First-principles data

monoclinic Rb2Ag2SnCl6 (rubidium silver tin chloride) [C2/m, No. 12] by r2SCAN+rVV10 shifted to the HSE06 gap → refractive index nb at 589 nm 1.93, refractive index (589 nm, 3° from c) 1.93, refractive index (589 nm, nearly ⊥ bc plane) 2.05
orthorhombic Ba5Sn2As6 (barium tin arsenide) [Pbam, No. 55] by r2SCAN+rVV10 shifted to the HSE06 gap → theoretical absorption onset relative to the band gap 0.28 eV, direct-transition absorption onset at α = 10 × 10⁴ cm⁻¹ 1.84 eV, absorption coefficient at 589 nm from direct transitions 14 per μm, ideal PCE at 0.5 μm absorber thickness (direct transitions only) 13.5 %